DFT results

Within r²SCAN, the (11-20) surface plane of Cu2NaKTe2 (P-3m1) (8.8 Å thick film) is found to have a surface energy of 0.4 J/m².